{"formula": "O5 Y4", "sg": "P-3m1, #164", "xc": "DFT-r2SCAN", "cell volume per atom [Å3/atom]": 15.9}
{"formula": "S6 Sb2 Si1", "sg": "C2, #5", "xc": "r2SCAN+rVV10", "cell volume per atom [Å3/atom]": 26.5}
{"formula": "Cr1 Nb1 Pt5", "sg": "C2/m, #12", "xc": "DFT-r2SCAN", "cell volume per atom [Å3/atom]": 15.3}
{"formula": "Cs1 O2 Tl1", "sg": "I-42d, #122", "xc": "DFT-r2SCAN", "cell volume per atom [Å3/atom]": 21.9}
{"formula": "Al1 C1 Mn2 Y1", "sg": "Cmcm, #63", "xc": "DFT-r2SCAN", "cell volume per atom [Å3/atom]": 15.3}
{"formula": "Cu4 Si1", "sg": "I4/m, #87", "xc": "DFT-r2SCAN", "cell volume per atom [Å3/atom]": 11.6}
{"formula": "Co2 Fe1 La4 Ni1 Si4", "sg": "P-42m, #111", "xc": "DFT-r2SCAN", "cell volume per atom [Å3/atom]": 20.2}
{"formula": "Ba1 O7 Sr2 Tc2", "sg": "I4/mmm, #139", "xc": "DFT-HSE06", "cell volume per atom [Å3/atom]": 13.6}
{"formula": "GeSb2Se5", "sg": "P-1", "xc": "r2SCAN+rVV10", "cell volume per atom [Å3/atom]": 30.0}
{"formula": "Fe2 Mn2 Si5 Ta2", "sg": "Ibam, #72", "xc": "DFT-r2SCAN", "cell volume per atom [Å3/atom]": 12.8}
{"formula": "NaAgFe2S4", "sg": "Pc", "xc": "DFT-r2SCAN", "cell volume per atom [Å3/atom]": 21.9}
{"formula": "I6 Sr2 Zn1", "sg": "Pc, #7", "xc": "DFT-r2SCAN", "cell volume per atom [Å3/atom]": 41.3}